Simulation summary

r2SCAN+rVV10 predicts that polar α-In2Se3-type monolayer In2S3 carrying a GaSe-type AlTe monolayer on top (1×1 on 1×1 supercells, polar layer strained to fit, its dipole pointing away from the GaSe-type AlTe on its sixfold side) (remark: not checked against measurements; rough, as the gap is nearly or fully closed) has an interlayer binding energy of 17.01 meV/Å², an interlayer spacing between the facing atomic planes of 3.110 Å, an electrostatic potential step (vacuum above minus below) of -0.822 V and an electron transfer from the polar layer to GaSe-type AlTe of -15.22 ×10¹² cm⁻².

r2SCAN+rVV10 gives an individual Au atom on the (100) surface of Al (remark: this method missed its lab check on barriers) a hopping diffusion barrier in the easiest direction of 0.960 eV and a barrier for exchange with a surface atom of 0.376 eV.

RPBE gives S diffusion along the Rh(111)/Ti-terminated TiN(111) coincidence interface (periodic interface cell with 16:13 surface cells, 13.9° between the lattices, TiN strain -0.4% × -0.4%) (remark: the same calculation in r2SCAN missed its lab check; an idealized interface) a migration barrier of the S interstitial or interstitialcy (along [-101]) of 1.79 eV and a migration barrier of the S interstitial or interstitialcy (along [1-21]) of 1.79 eV.

DFT-HSE06 predicts that interstitial Fe in alpha-Al2O3 (R-3c) (net spin 1 μB at charge +3 and 0 μB at charge +2) (remark: the spin is unsure) has a transition level above valence band (+3/+2) of 1.95 eV and a transition level below conduction band (+3/+2) of 6.17 eV.